Formula, Space group, Theory, Average volume per atom [Å³ per atom]
CsPd2Sb2, "I4/mmm, #139", r2SCAN+rVV10, 29.3
Be(BF4)F, "P63mc, #186", DFT (r2SCAN), 17.5
MgPd2Zn, P4/mmm, DFT (r2SCAN), 14.8
Cs4Li2In2Pb7, C2, DFT (r2SCAN), 43.1